Simulation summary

HfBr2 (space group Fm-3m)
functional: DFT (PBEsol)
crystal density: 8.092 g/cm3
mean nearest-neighbor separation: 2.825 Å
lattice parameter a: 6.524 Å
⟨d⟩ from the Br site to its 6 NNs: 2.971 Å

elemental silver (Ag), -0.75% biaxial strain parallel to (001)
functional: DFT (PBEsol)
crystal density: 10.79 g/cm3
mean nearest-neighbor separation: 2.845 Å
shortest Ag nearest-neighbour distance: 2.845 Å
d_max from Ag to its first coordination shell: 2.873 Å
out-of-plane strain ε_⊥ for the (001) orientation: 1.216 %
measured: unstrained Ag (Fm-3m): density = 10.49 g/cm³ (at STP)

PbMgSe2 (space group R-3m, No. 166)
functional: DFT (PBEsol)
crystal density: 6.642 g/cm3
mean nearest-neighbor separation: 2.837 Å
lattice parameter a: 4.074 Å
cell length c: 20.32 Å
⟨d⟩ from the Mg site to its 6 NNs: 2.770 Å

CuMgAs (space group P4/nmm, No. 129)
functional: DFT (PBEsol)
crystal density: 5.386 g/cm3
mean nearest-neighbor separation: 2.513 Å
lattice parameter a: 4.021 Å
cell length c: 6.208 Å
⟨d⟩ from the Cu site to its 13 NNs: 3.047 Å
measured: a = 3.953, c = 6.225 Å (C38)

TaWGe4 (space group P4/mmm, No. 123)
functional: DFT (PBEsol)
crystal density: 11.81 g/cm3
mean nearest-neighbor separation: 2.711 Å
lattice parameter a: 3.330 Å
cell length c: 8.310 Å
⟨d⟩ from the Ta site to its 10 NNs: 2.745 Å

W2RuCu (space group I4/mmm)
functional: DFT (PBEsol)
crystal density: 15.73 g/cm3
mean nearest-neighbor separation: 2.679 Å
lattice parameter a: 3.788 Å
cell length c: 7.831 Å
⟨d⟩ from the W site to its 12 NNs: 2.709 Å

Ti3AlB (space group Pm-3m, No. 221)
functional: DFT (PBEsol)
crystal density: 3.977 g/cm3
mean nearest-neighbor separation: 2.291 Å
lattice parameter a: 4.231 Å
⟨d⟩ from the B site to its 6 NNs: 2.115 Å

ordered Hf0.5Ti0.5B (space group P4/mmm, No. 123)
functional: DFT (PBEsol)
crystal density: 8.174 g/cm3
mean nearest-neighbor separation: 2.322 Å
lattice parameter a: 3.293 Å
cell length c: 4.645 Å
⟨d⟩ from the B site to its 6 NNs: 2.327 Å